r²SCAN+SOC gives silicon-site germanium (Ge$_\text{Si}$) in Co$_2$PdSi$_2$ [P4/mbm] (1 out of 12) (remark: doubtful: it includes the strain energy of another functional's geometry) a substitution energy of 0.93 eV.
r²SCAN gives zinc-site gallium (Ga$_\text{Zn}$) in LaPt$_2$Zn$_2$ [I4/mmm] (25% Ga doping) a lattice constant a of 4.085 Å, a mean distance from the doped site to its 8 nearest neighbours of 2.717 Å and a change in volume per atom of 0.557 %.
WC predicts that a neutral Cu interstitial in CaMgF4 [C2/c] (24-atom cell) has a computed widest gap near the Fermi level of 1.558 eV and a computed gap between filled and empty levels of 0.000 eV.
MACE-MPA-0 (machine-learned potential) predicts that Mn$_3$Co [I4/mmm] has a shear modulus (Hill average) of 101.9 GPa, a Young's modulus (Hill average) of 247.1 GPa, an elastic constant C11 of 221.8 GPa, an elastic constant C12 of 111.9 GPa, an elastic constant C13 of 103.0 GPa and an elastic constant C33 of 211.8 GPa.
r²SCAN gives a neutral aluminum vacancy (V$_\text{Al}$) (site 2 of 3) in TiRh$_4$Al$_3$ [P4/mmm] (32-atom host supercell, chemical potentials taken from the elemental phases) a formation energy of 2.37 eV.
HISS gives the (110) surface plane of Mg$_2$C (dimagnesium carbide) [Fm$\bar{3}$m] (thickness t = 15.3 Å) a computed band gap of 1.60 eV.
r²SCAN+rVV10 predicts that Ag$_2$Mn$_2$TiSe$_6$ [P$\bar{3}$1m] has a density of states within about 0.4 eV of the Fermi level of 0.388 states/eV per atom, a spin polarisation near the Fermi level of 87.68 % and a largest spin moment on one atom of 4.006 μB.
GGA-PBEsol predicts that V2MoRu3 [P4/mmm] has a bulk modulus of 281 GPa.
HSE gives CaMgPd(001) surface [Pnma] (thickness t = 12.6 Å) a computed band gap of 0.00 eV.
HSE12 predicts that a neutral nitrogen interstitial (N$_\text{i}$) in CaLa$_4$Te$_5$ [I4/m] (30-atom host supercell) has a density of states within about 0.4 eV of the Fermi level of 0.375 states/eV per atom.
r²SCAN+D3(BJ) predicts that Zr$_2$TeSe$_3$ [Pmn2$_1$] has a volume of 27.7 Å³ per atom.
r²SCAN+rVV10+SOC predicts that Tl2TiCl2Br4 [C2/m] (remark: doubtful) has a hole mass (harmonic mean over directions) of 1.745 m_e.
DFT-LDA predicts that Ga substituting for Sn in Sn2Nb2O7 [C2/m] (25% Ga) has a net spin moment of the cell of 1 μB.
DFT-LDA gives V$_2$IrCoSi$_2$ [Pm] a computed gap between filled and empty levels of 0.161 eV.
HSE predicts that LaCu$_2$GaGe [I4mm] has a density of states within about 0.4 eV of the Fermi level of 0.304 states/eV per atom.
r²SCAN+rVV10 predicts that Sb substituting for W (site 2 of 2) in TaW3Se8 [P-6m2] (1 in 9) has a density of states within about 0.4 eV of the Fermi level of 0.288 states/eV per atom.